CrI3 [R-3], sheet, 1 layer by HISS → valence band maximum below the vacuum level 6.71 eV
Na2CrF4 [P21/c], (010) surface, 4.7 Å film by r2SCAN → valence band maximum below the vacuum level 3.40 eV
PdTl2F6 [Fm-3m], (110) surface, 12.1 Å film by HSE06 → valence band maximum below the vacuum level 8.46 eV
tetragonal AgTlI$_{2}$(100) [I4/mcm, tetragonal], 8.2 Å film by sX-LDA → valence band maximum below the vacuum level 6.68 eV